Simulation summary

CuCo7Nb3Ti (space group R3m)
functional: MACE-MPA-0 (machine-learned potential)
elastic constant C44: 59.19 GPa
Poisson's ratio (Hill average): 0.352
longitudinal speed of sound in a polycrystal: 5.888 km/s
transverse speed of sound in a polycrystal: 2.815 km/s
elastic Debye temperature: 402.7 K

Mn2PbS6 (space group P-31m)
functional: SevenNet-l3i5 (machine-learned potential)
remark: not the ground state; doubtful: it relaxed to a cell whose proportions differ from the given one's by over 8%
elastic constant C44: 14.93 GPa
Poisson's ratio (Hill average): 0.366
longitudinal speed of sound in a polycrystal: 3.867 km/s
transverse speed of sound in a polycrystal: 1.777 km/s
elastic Debye temperature: 214.2 K